Simulation summary

According to PBEsol, A15 triniobium aluminide (remark: not checked against measurements; the lattice has imaginary phonons at 295 K in one or more functionals) has a spin-summed Fermi surface area of 40.1 Å⁻², a Fermi velocity averaged over the Fermi surface of 3.02 ×10⁵ m/s and a N(E$_F$) of 1.64 states/(eV atom).
At the r2SCAN+rVV10//rev-vdW-DF2 level, the reaction Ir(acac)(CO)2* + O* → Ir(CO)2* + CH3C(O)2CHC(CH3)O* on Ir(111) (acac: acetylacetonate) (remark: this method puts whole depositions too far uphill) shows a surface reaction energy ΔE, each adsorbate in its own cell of 0.50 eV.
According to ωB97X-D3(BJ), gaseous RuH(PF3)⁻ (triplet, anion of: hydrido(trifluorophosphine)ruthenium) has a zero-point vibrational energy of 0.410 eV, a lowest harmonic vibrational frequency of 138 cm⁻¹ and a highest harmonic vibrational frequency of 1536 cm⁻¹.
According to rev-vdW-DF2, the Mo_2 cluster on H-terminated Si$_{0.5}$Ge$_{0.5}$(100)-(2×1) (one H per dimer atom) (lowest form found, including any reaction with the surface) (remark: the same calculation in r2SCAN+rVV10 missed its lab check; an atom lies within the surface; includes the cost of raising sunken adatoms to the surface; it reacts with the surface, and a lower structure may well be missing) has a binding energy per atom relative to isolated adatoms (positive = bound) of 1.17 eV.